Computed values

Crystal  Space group  System  Theory  Remark  Ionization potential (IP) [eV]
LuTaO4  Pc  (010) surface, 10.2 Å film  PBE  -  7.14
BN  Fmm2  two-dimensional (2D) nanosheet, 2 layers thick  revPBE  -  5.65
ZrSeS2  Pm  two-dimensional (2D) nanosheet, 2 layers thick  r2SCAN+rVV10  doubtful  6.00
α-Ga2O3  -  (10-11) surface, 6.3 Å thick layer  PBE+D3  -  7.59
AlNbO4  Pnc2  (010) surface, 9.2 Å thick layer  PBEsol  -  7.31
ZnWO4  P2/c  (001) surface, 10.0 Å film  PBE  -  7.74
Cd2SeTe  P4/nmm  (100) surface, 8.3 Å thick layer  WC  -  4.86
2H-WTe2  P6_3/mmc  two-dimensional (2D) nanosheet, 2 layers thick  r²SCAN  -  4.75
Ga2SeS  P6_3mc  two-dimensional (2D) nanosheet, 2 layers thick  r2SCAN+D3(BJ)  doubtful  5.73
Ge2TeSe  Pmc21  sheet, 2 layers  rev-vdW-DF2  doubtful: the cells may differ in a second way, such as a distortion that only some of them made, so their differences needn't come from the stated change  4.40
Zn3S2Se  P3m1  (11-20) surface, 5.8 Å film  PBE+D3(BJ)  -  5.84
Na3AsS4  P-42_1c  (001) surface, 14.4 Å thick layer  PBE  -  5.94
In2Al3Sb5  R3m  (11-20) surface, 6.8 Å thick layer  PBE  -  4.80
CsKSe  F-43m  (110) surface, 11.3 Å thick layer  AM05  -  3.19
Pb4SnS2Se3  R-3m  (11-20) surface, 6.5 Å thick layer  PBE  -  4.09
ScCl3  R-3  two-dimensional (2D) nanosheet, 3 layers thick  PBE+D3(BJ)  -  8.09
BiAuO3  Ama2  (010) surface, 6.6 Å thick layer  LDA  -  5.75
TaNbO5  P21/m  (010) surface, 9.6 Å film  PBE  -  5.99
TiS2  -  two-dimensional (2D) nanosheet  PBE  -  5.71
cubic ScN  -  (001) surface, 13.5 Å thick layer  PBE  -  3.58
Sn2ZrPtS4Se4  -  two-dimensional (2D) nanosheet  r²SCAN  -  6.28
Ga2AlAsSb2  Imm2  (100) surface, 6.4 Å thick layer  PBE  -  4.72
GeSiO4  Pmn2_1  (100) surface, 8.3 Å thick layer  PBE  -  6.84
chalcopyrite MgSiN2  -  (110) surface, 11.4 Å thick layer  PBE  -  5.30